Calculated properties

* Ag<sub>2</sub>BaSiTeS<sub>2</sub>Se (Cm, No. 8): HSE06 hybrid DFT (remark: doubtful: it includes the strain energy of another functional's geometry) energy of mixing from BaAg2SiS3Se and BaAg2SiTe3Se in the Cm structure 17.23 meV/atom